Computed values

YPtAu (Cmcm); r²SCAN; unscreened Drude plasma energy: 4.57 eV; lowest bare plasma energy over all polarisations: 4.36 eV; lowest plasmon energy ħω_pl: 11.14 eV; percentage of solar radiation absorbed by an opaque slab: 47 %; visible light transmission (VLT) through a 10 nm film: 28 %; hyperbolic spectral bandwidth Δ(ħω): 0.00 eV
Ca$_{3}$Mg$_{2}$Al (Cmmm); r²SCAN; unscreened Drude plasma energy: 4.01 eV; lowest bare plasma energy over all polarisations: 3.80 eV; lowest plasmon energy ħω_pl: 10.54 eV; plasmonic FOM (−Re ε/Im ε) at 633 nm: 0.48; percentage of solar radiation absorbed by an opaque slab: 33 %; visible light transmission (VLT) through a 10 nm film: 36 %
Zr2Co6C (Fm-3m); r²SCAN; unscreened Drude plasma energy: 2.46 eV; lowest plasmon energy ħω_pl: 11.53 eV; percentage of solar radiation absorbed by an opaque slab: 43 %; visible light transmission (VLT) through a 10 nm film: 14 %; mean imaginary dielectric constant ε₂ due to interband transitions at wavelengths of 800 to 2500 nm: 30
La$_{2}$Mg$_{4}$NiPt (Amm2); r²SCAN; unscreened Drude plasma energy: 3.15 eV; lowest bare plasma energy over all polarisations: 2.16 eV; lowest plasmon energy ħω_pl: 11.31 eV; plasmonic FOM (−Re ε/Im ε) at 633 nm: 0.19; percentage of solar radiation absorbed by an opaque slab: 39 %; visible light transmission (VLT) through a 10 nm film: 22 %